Computed values

* tetragonal PbTiO3, Rh at the Pb position (Rh_Pb): HSE emission FWHM at 300 K for electron capture in charge state 0 0.48 eV
* wurtzite CdS in No. 186, Rh at the Cd position (Rh_Cd): HSE emission FWHM at 300 K for electron capture in charge state +1 0.38 eV
* argutite (germanium oxide), substitutional Gd impurity at the Ge site: DD-RSH-CAM (remark: this method missed its lab check on levels) emission FWHM at 300 K for electron capture in charge state 0 0.79 eV
* cubic Sc2O3 in Ia-3, K on Sc's site, on the 8a site with 6 O neighbours at a mean 2.12 Å: HSE (remark: a charge may not be stable) emission FWHM at 300 K for electron capture in charge state -1 0.77 eV
* InAl3As4 in P-43m, Ta on Al's site, an ordered alloy: HSE emission FWHM at 300 K for electron capture in charge state +1 0.20 eV
* zircon (ZrSiO4), Nb at the Zr position (Nb_Zr): DD-RSH-CAM (remark: this method missed its lab check on levels) FWHM at 300 K of the luminescence from hole capture by a centre of charge 0 0.76 eV
* HfZrO4 in P21, Au on Hf's site, an ordered alloy: DD-RSH-CAM emission FWHM at 300 K for electron capture in charge state -1 0.81 eV
* tetragonal BaTiO3 in No. 99, interstitial Mn (Mn_i): HSE (remark: the perfect host is probably unstable at 0 K; a lower state may be missing; this method missed its lab check on levels) FWHM at 300 K of the luminescence from hole capture by a centre of charge +2 0.50 eV
* zinc-blende GaP in F-43m, Pb on Ga's site: HSE (remark: this method missed its lab check on levels) FWHM at 300 K of the luminescence from hole capture by a centre of charge 0 0.28 eV
* magnesium zinc selenide (MgZn7Se8) in No. 216, Sn at the Se position (Sn_Se), ordered alloy, 16e site, CN = 4 (Zn), mean bond 2.47 Å: DD-RSH-CAM FWHM at 300 K of the luminescence from hole capture by a centre of charge 0 0.34 eV
* cubic Dy2O3, K at the Dy position (K_Dy), substitutional site 8a, coordination number 6 with O ligands, mean bond length at the site 2.28 Å: DD-RSH-CAM (remark: a charge may not be stable) emission FWHM at 300 K for electron capture in charge state -1 0.69 eV
* α-AlF3 in R-3c, Br on F's site: HSE emission FWHM at 300 K for electron capture in charge state +1 0.85 eV